With rev-vdW-DF2, we obtain for Cd_BV_N centre in freestanding single-layer hexagonal BN (remark: depends on the cell's size; a lower bound, as the guest's own compounds aren't counted; not checked against measurements) a formation energy of the neutral defect (B-rich, Cd from hcp Cd) of 6.51 eV and a formation energy of the neutral defect (N-rich, Cd from hcp Cd) of 6.51 eV.

Calculations on single Sb adatom on a freestanding 1T-ZrS2 monolayer with r²SCAN+rVV10 (remark: not checked against measurements) yield a ΔEf (q = 0, solid Sb reference) of 1.95 eV.

Calculations on an adatom of Mg on free-standing monolayer 2H-MoTe2 with HSE06 (remark: not checked against measurements) yield a ΔHf for q = 0 with hcp Mg as the reservoir of 1.39 eV.

Calculations on NO incorporated substitutionally on the selenium sublattice of a free-standing InSe monolayer with r²SCAN+rVV10 (remark: a lower bound, as the guest's own compounds aren't counted; not checked against measurements) yield an E_form (neutral), In-rich, N from N2(g) and O from O2(g) of -0.20 eV and an E_form (neutral), Se-rich, N from N2(g) and O from O2(g) of 1.00 eV.